Simulation summary

At the a collision-limit estimate on ωB97M-V//PBE0-D3(BJ) level, the gas-phase reaction TiCp2Et2 → TiCp2Et + Et (remark: not checked against measurements; unsure, as CCSD(T) disagrees) shows a common logarithm of an upper bound on the high-pressure-limit rate constant in s⁻¹ at 200 °C of 4.9, a common logarithm of an upper bound on the high-pressure-limit rate constant in s⁻¹ at 300 °C of 7.7 and a common logarithm of an upper bound on the high-pressure-limit rate constant in s⁻¹ at 400 °C of 9.6.

At the r2SCAN-D4/SMD//B3LYP-D4 with no outer waters level, the aqueous conversion of [Zn(C2H3N4)(H2O)5]⁺ (octahedral, singlet, ligand bound by 1 ring N) to [Zn(C2H4N4)(OH)(H2O)2]⁺ (tetrahedral, singlet, ligand bound by 1 ring N, protonated at ring N) (balanced by liquid water; ligand, in any protonation state: 3-amino-1,2,4-triazole) (remark: not checked against measurements) shows a standard Gibbs free energy change at 25 °C of -6.9 kJ mol⁻¹.

According to r2SCAN with half a core hole, the mean spectrum of 8 random O atoms in underdense amorphous InGaZnO4 of density 4.75 g/cm³ (defect-free, melt-quenched sample 3, broadened by 1 eV, energy scale aligned to the experimental peak of ZnO) (remark: such values missed their lab check; a learned potential made the glass) has an oxygen K-edge XAS onset (0.25 Mb cross-section threshold) of 531.85 eV, an O K-edge XAS intensity-weighted average energy (IWAE, 528–548 eV) of 538.86 eV and a X-ray energy at which the O K-edge absorption has its only peak of 536.7 eV.

At the r2SCAN level, NaPd3Si2 (space group Imm2) (r2SCAN structure, axes c < a < b) shows a ballistic conductance per unit area across the (001) plane of 0.252 ×10¹⁵ S/m², a ballistic conductance per unit area across the (100) plane of 0.222 ×10¹⁵ S/m², a ballistic conductance per unit area across the (010) plane of 0.267 ×10¹⁵ S/m², a ballistic conductance per unit area across the (110) plane of 0.255 ×10¹⁵ S/m², a ballistic conductance per unit area across the (101) plane of 0.256 ×10¹⁵ S/m² and a ballistic conductance per unit area across the (011) plane of 0.260 ×10¹⁵ S/m².

At the r2SCAN+rVV10 level, the band of the symmetric N-H stretch of weakly hydrogen-bonded NH2 bonded to Si (one mode per cell) at the reacting site before the step N-H* + SiMe3(NMe2) → N-SiMe3* + HNMe2 on α-cristobalite SiO2(101) with 4.9 NH2 per nm² (1.6 nm² cell) (remark: one of several forms of this termination) shows a d_avg of the bonds involved in the stretching mode of 1.015 Å, a longitudinal Cartesian force constant between the bonded atoms of 40.8 eV/Å² and a H···N hydrogen bond distance of 2.47 Å.

According to r2SCAN+rVV10//rev-vdW-DF2, the reaction 1/2 [CoCl2]2(g) + HCHO(g) → Co(s) + CO(g) + 2 HCl(g) (remark: this method missed its lab check, putting depositions too far uphill) has a reaction energy from total electronic energies of 0.26 eV, a reaction free energy ΔG(T = 200 °C, p_i = 1 bar for each gas) of -0.69 eV, a reaction free energy ΔG(T = 300 °C, p_i = 1 bar for each gas) of -0.85 eV and a reaction free energy ΔG(T = 400 °C, p_i = 1 bar for each gas) of -1.02 eV.

At the r2SCAN level, wurtzite Al0.67Sc0.33N with Gd on 2.08% of the cation sites (stress-free, one quasi-random Al31Sc16GdN48 cell) shows a low-frequency dielectric constant for E ⊥ c, clamped cell of 9.66 and a static dielectric constant parallel to c at constant strain, ε_∥^S of 13.11.

According to r2SCAN+rVV10, an isolated Al adatom on Al(111) with 0.25 ML of Zn substituted into the surface layer (remark: the added element's arrangement is assumed) has a nearest Zn neighbor distance at the minimum-energy binding site of 2.51 Å, a perpendicular height over the clean surface's highest atom, in the most favorable site of 1.81 Å and a magnitude of the Hirshfeld atomic spin population N↑ − N↓ of the adatom at the minimum-energy site of 0.00 Bohr magnetons.

According to r2SCAN + defect scattering theory, the point defect Rh_{Au} in gold (Au) (space group Fm-3m) has a residual resistivity increase per at.% of defects, dilute limit of 2.59 μΩ cm per at.%.

At the HSE06-D3//r2SCAN+rVV10 level, HCl on the AlN(0001) surface with three F atoms per four top-layer Al (coverage 1.00 per nm², reacted: split into Cl (on Al) and H (on F), 1 Cl-H bond opened) (remark: not checked against measurements; the slab has an unscreened polarization field; other products may be lower) shows a reactive adsorption energy from the gas (negative if exothermic) of -1.38 eV.

At the r2SCAN+rVV10 level, the reaction O-H* + MoO2Br2 → O-MoO2Br* + HBr at a full inhibitor layer of aniline (bound by aniline + OH* → C6H6N* + H2O; 4.5 per nm²) on a-Al2O3 (7.2 OH/nm²) (A = 1.11 nm² per cell) (remark: one patch of a glass that a learned potential made; the slab has a lower form) shows a d_TS(H–Br), reacting atoms of 1.55 Å, a d_TS(Mo–O), reacting atoms of 2.22 Å, a d_TS(O–H), reacting atoms of 1.49 Å and a d_TS(Mo–Br), reacting atoms of 3.09 Å.

At the B2GP-PLYP-D3(BJ)//ωB97X-D3(BJ) level, gaseous SiMeCl (name: chloro(methyl)silicon) (remark: not checked against measurements) shows an ionization energy without geometry relaxation of 8.89 eV, an adiabatic IP of 8.46 eV, a vertical electron affinity of 0.62 eV and a VDE (anion) of 0.97 eV.